We ran r2SCAN on the hcp Ru (112̄2)[11̄00] symmetrical tilt grain boundary containing S (substitutional at Ru site, 1.06 solute atoms/nm²) and found that its shortest S-Ru distance is 2.33 Å, its Bader charge of the S solute is -0.57 e and its expansion normal to the boundary, relative to the clean one is -0.01 Å.